{"formula": "MgPbSe6Sn4", "sg": "P2/m", "case": "V_Se^{0} (site 2 of 4), pure-element reservoirs, 24-atom supercell", "xc": "SevenNet-0 (machine-learned potential)", "formation energy [eV]": 1.46}
{"formula": "Al3Ga2IrSc3", "case": "(10-10) thin film, about 12 Å thick, orientation given in the ordered crystal's axes, with tin in place of the outermost gallium", "xc": "BEEF-vdW", "remark": "doubtful: the average over energy may be far from the value at the Fermi level itself, and can even change the other way", "density of states within about 0.2 eV of the Fermi level [states/eV per atom]": 0.688}
{"formula": "NbPtS4Se2Ta", "sg": "Cm", "xc": "r²SCAN+D3(BJ)", "volume [Å³ per atom]": 20.2}
{"formula": "PPd4Si", "sg": "Fddd", "case": "Pb_Si, 1 of 4 replaced", "xc": "MACE-MPA-0 (machine-learned potential)", "substitution energy [eV]": 1.55}
{"formula": "(100) Ni2PSiY surface", "sg": "I4mm", "case": "7.7 Å slab", "xc": "r2SCAN", "density of states within about 0.2 eV of the Fermi level [states/eV per atom]": 0.611}
{"formula": "(010) ordered Hf0.5Ti0.5NbO4 surface", "sg": "Imm2", "case": "10.1 Å slab", "xc": "HSE06", "remark": "doubtful: a label or description may not fit the structure that was computed", "work function [eV]": 4.25}
{"formula": "CGaV2", "sg": "P6_3/mmc", "case": "Fe_V, 6.25% Fe substitution", "xc": "PBEsol", "density of states within about 0.4 eV of the Fermi level [states/eV per atom]": 0.602, "spin polarisation near the Fermi level [%]": -0.44, "largest spin moment on one atom [μB]": 0.933}
{"formula": "Co3Ir3Mo2", "sg": "Amm2", "xc": "PBEsol", "volume [Å³ per atom]": 12.9}
{"formula": "BaAgCuSb2", "case": "(100) film, about 7 Å thick (on the ordered crystal's own axes)", "xc": "PBEsol", "lattice constant a [Å]": 4.711, "lattice constant b [Å]": 10.89, "mean distance to the nearest neighbour [Å]": 2.815, "height between the outermost atoms [Å]": 5.080}
{"formula": "Ta2Si", "sg": "I4/mcm", "case": "Be substituting for Si, 1 in 8", "xc": "r²SCAN+SOC", "density of states within about 0.4 eV of the Fermi level [states/eV per atom]": 0.487}
{"formula": "Pt4Al3In3", "sg": "Cm", "xc": "rSCAN", "remark": "doubtful: it includes the strain energy of another functional's geometry", "formation energy [eV per atom]": -0.79}
{"formula": "AlMgY", "sg": "P-62m", "xc": "PET-OMAD-S (machine-learned potential)", "volume [Å³ per atom]": 23.1}